clean (0001) surface of ruthenium, reaction [C2H5S]* + Hf(NMe2)4 → NMe2* + [C2H5S]Hf(NMe2)3 (Hf(NMe2)4 = tetrakis(dimethylamido)hafnium) at a full inhibitor layer of diethyl disulfide (bound by Et2S2 → 2 C2H5S*; 2.5 per nm²), less one molecule per cell,, surface cell area 1.57 nm² by optB88-vdW//r2SCAN+rVV10 (remark: not checked against measurements; an unconfirmed saddle) → apparent activation energy relative to the separated reactants -0.34 eV, Ea from the adsorbed state 0.81 eV
clean (110) surface of tungsten, reaction MoCl5 → MoCl4* + Cl* at a full inhibitor layer of octylphosphonic acid (bound by OctPO3H2 → PC8H18O3* + ½ H2; 5.4 per nm²), surface cell area 1.48 nm² by optB88-vdW//r2SCAN+rVV10 (remark: not checked against measurements; an inhibitor lifts off the surface, over an unknown barrier; from a constrained structure, not a true saddle; includes a rearrangement of the surface; the inhibitors move aside, over an unknown barrier; the top may be a constrained point on the way into the layer) → apparent activation energy relative to the separated reactants 0.68 eV, ΔETS, inhibited minus uninhibited surface, each at its best site 6.68 eV
amorphous SiO2 with 4.1 OH/nm², reaction [C6H5O]* + Ru(EtCp)2 → EtCp* + [C6H5O]Ru(EtCp) (Ru(EtCp)2 = bis(ethylcyclopentadienyl)ruthenium) at a full inhibitor layer of phenol (bound by phenol + OH* → C6H5O* + H2O; 4.1 per nm²), less one molecule per cell,, surface cell area 1.45 nm² by ωB97M-V//r2SCAN+rVV10 (remark: not checked against measurements; from a constrained structure, not a true saddle; one patch of a glass that a learned potential made; the slab has a lower form) → apparent activation energy relative to the separated reactants 3.62 eV, Ea from the adsorbed state 4.70 eV
clean (111) surface of copper, reaction Ru(EtCp)(dmpd) → C14H19Ru* + H* (by C-H scission; Ru(EtCp)(dmpd) = (2,4-dimethylpentadienyl)(ethylcyclopentadienyl)ruthenium) at a full inhibitor layer of 3-hexyne (bound by hexyne → C6H9* + ½ H2; 2.7 per nm²), surface cell area 1.48 nm² by rev-vdW-DF2//r2SCAN+rVV10 (remark: not checked against measurements; an unconfirmed saddle; the inhibitors move aside, over an unknown barrier) → apparent activation energy relative to the separated reactants 1.35 eV, Ea from the adsorbed state 1.93 eV, ΔETS, inhibited minus uninhibited surface, each at its best site 1.02 eV
pristine (100) surface of TiN, reaction [C5H4N]* + Mo(cht)(CO)3 → [C5H4N]Mo(cht)(CO)2* + CO (Mo(cht)(CO)3 = tricarbonyl(cycloheptatriene)molybdenum) at a full inhibitor layer of pyridine (bound by pyridine → C5H4N* + ½ H2; 4.5 per nm²), surface cell area 1.78 nm² by rev-vdW-DF2//r2SCAN+rVV10 (remark: not checked against measurements; from a constrained structure, not a true saddle) → apparent activation energy relative to the separated reactants 5.35 eV
amorphous HfO2 with 6.7 OH/nm², reaction O-H* + Hf(NMe2)4 → O-Hf(NMe2)3* + HNMe2 (Hf(NMe2)4 = tetrakis(dimethylamido)hafnium) at a full inhibitor layer of butyl(dimethylamino)dimethylsilane (bound by SiMe2(nBu)(NMe2) + H* → SiC6H15* + C2H7N; 2.5 per nm²), less one molecule per cell,, surface cell area 1.19 nm² by r2SCAN+rVV10 (remark: not checked against measurements; one patch of a glass that a learned potential made) → apparent activation energy relative to the separated reactants -0.65 eV, Ea from the adsorbed state 0.04 eV, ΔETS, inhibited minus uninhibited surface, each at its best site 1.40 eV, final-state energy with products adsorbed, relative to reactants at infinite separation -1.48 eV, reaction energy between isolated reactants and isolated products -1.21 eV
amorphous Al2O3 with 7.2 OH per nm², reaction MoCl5 → MoCl4* + Cl* at a full inhibitor layer of FC6H4NH2 (bound by FC6H4NH2 + OH* → C6H5NF* + H2O; 3.6 per nm²), less one molecule per cell,, 1.11 nm² cell by optB88-vdW//r2SCAN+rVV10 (remark: not checked against measurements; an unconfirmed saddle; one patch of a glass that a learned potential made; the slab has a lower form) → apparent activation energy relative to the separated reactants -0.43 eV, Ea from the adsorbed state 0.79 eV, ΔETS, inhibited minus uninhibited surface, each at its best site 1.15 eV